DFT results

Formula  Symmetry  System  Theory  Remark  Result
amorphous InGaZnO4  -  O atom (bonded to 2 In and 1 Ga; 3.49 Å from the defect) at an O vacancy (charge +2; the missing O was bonded to 2 In and 2 Zn; nearest metals Zn at 2.1 Å, In at 2.3 Å, In at 2.4 Å, Zn at 2.6 Å and Ga at 3.2 Å)  r²SCAN  not checked against measurements; a learned potential made the glass; without the cell's charged background, about 0.2 eV higher per unit of positive charge; with the core hole its sign may differ  O 1s binding energy shift in the initial-state approximation, relative to the O mean in the pristine film -0.19 eV; initial-state contribution to the O 1s binding energy shift, referenced to the same atom with no defect present 0.30 eV
O2Si  P3_121  trigonal α-quartz lattice, (01-11)[-12-1-3] shear loading, other strains unconstrained  GGA-PBEsol  the indices depend on the axes' setting, which may be turned 180° about c from the usual one  τ_true(γ = 42%) 14.0 GPa; τ_true(γ = 43.6%) 14.1 GPa; τ_true(γ = 45.5%) 13.9 GPa; τ_true(γ = 49%) 15.4 GPa
ferroelectric orthorhombic HfO2  -  phosphorus in an interstitial position  HSE  a lower state may be missing; the host's gap may be too narrow; this method missed its lab check  (3+/+) charge transition level above the VBM 3.52 eV; (3+/+) charge transition level below the CBM 2.55 eV; (+/−) charge transition level above the VBM 3.86 eV; (+/−) charge transition level below the CBM 2.21 eV; (−/3−) charge transition level above the VBM 4.34 eV; (−/3−) charge transition level below the CBM 1.73 eV